First-principles data

r2SCAN+rVV10 gives a neutral Ge-site vacancy (V_{Ge}) in BiGeTe₃ in C2/m, no. 12 (Ge-rich growth conditions) a formation energy of 1.73 eV.